Simulation summary

IrZr (P21/m, no. 11), V_Ir⁰ (11-fold site), Ir-rich environment, 32 atoms per supercell by PET-OMAD-S (machine-learned potential) → formation energy E_f 2.39 eV